Computed values

Task: estimate the isotropic Eliashberg theory in PBEsol result for TcSc2 [I4/mmm, tetragonal].
Answer: superconducting transition temperature from isotropic Eliashberg theory 5.2 K

Task: estimate the isotropic Eliashberg theory in PBEsol result for Ag2Cd [Cmcm].
Answer: superconducting transition temperature from isotropic Eliashberg theory 0.0 K

Task: estimate the isotropic Eliashberg theory in PBEsol result for cubic ZrP.
Answer: superconducting transition temperature from isotropic Eliashberg theory 3.8 K

Task: estimate the isotropic Eliashberg theory in PBEsol result for CdCu [Pm-3m, cubic].
Answer: superconducting transition temperature from isotropic Eliashberg theory 0.0 K